Simulation summary

| crystal | case | method | remark | log10 θeq of the intact molecule at 250 °C, neglecting reactions |
|---|---|---|---|---|
| bare W(110) slab | butanethiol adsorbed, A = 1.13 nm², P = 10 Pa | transition-state theory on optB88-vdW//r2SCAN+rVV10 | not checked against measurements | 0.0 |
| a-SiO2 with a surface OH coverage of 4.1 per nm² | Mo(CO)6 adsorbed on a full inhibitor layer of CF3COOH (bound by CF3COOH + OH* → C2O2F3* + H2O; 3.4 per nm²), A = 1.45 nm², P = 10 Pa | transition-state theory on ωB97M-V//r2SCAN+rVV10 | not checked against measurements; one patch of a glass that a learned potential made; the slab has a lower form; with estimated vibrations | -7.3 |
| a-Al2O3 with a surface OH coverage of 7.2 per nm² | Mo(CO)6 adsorbed on a full inhibitor layer of methanethiol (bound by MeSH + OH* → CH3S* + H2O; 4.5 per nm²), A = 1.11 nm², P = 10 Pa | transition-state theory on r2SCAN+rVV10 | not checked against measurements; one patch of a glass that a learned potential made; the slab has a lower form; with estimated vibrations | -6.7 |
| β-Si3N4(0001) surface with OH and NH densities of 6.0 and 6.0 nm⁻², respectively | tetrakis(dimethylamido)hafnium adsorbed on a full inhibitor layer of bis(dimethylamino)dimethylsilane (bound by SiMe2(NMe2)2 + H* → SiC4H12N* + C2H7N; 2.0 per nm²), A = 1.50 nm², P = 10 Pa | transition-state theory on rev-vdW-DF2//r2SCAN+rVV10 | not checked against measurements; the slab has a lower form; with estimated vibrations | -10.9 |
| bare Ru(0001) slab | bis(cyclopentadienyl)ruthenium adsorbed on a full inhibitor layer of trimethoxy(propyl)silane (bound by Si(nPr)(OMe)3 → SiC6H15O3* + ½ H2; 1.9 per nm²), less one molecule per cell,, A = 1.57 nm², P = 10 Pa | transition-state theory on rev-vdW-DF2//r2SCAN+rVV10 | not checked against measurements; it binds more strongly between the inhibitors; rates may be too high at low temperature; with estimated vibrations | -4.5 |
| bare Cu(111) slab | p-toluidine adsorbed, A = 0.88 nm², P = 10 Pa | transition-state theory on optB88-vdW//r2SCAN+rVV10 | not checked against measurements | -3.8 |
| a-HfO2 with a surface OH coverage of 6.7 per nm² | H2O adsorbed on a full inhibitor layer of acetylacetone (enol) (bound by Hacac + OH* → C5H7O2* + H2O; 3.3 per nm²), A = 1.19 nm², P = 10 Pa | transition-state theory on r2SCAN+rVV10 | this method missed its lab check on layers' densities and losses; one patch of a glass that a learned potential made | -3.5 |
| bare Mo(110) | tricarbonyl(cycloheptatriene)molybdenum adsorbed, 1.12 nm² cell, gas at 10 Pa | transition-state theory on r2SCAN+rVV10 | the adsorbed molecule has a nearly broken bond | 0.0 |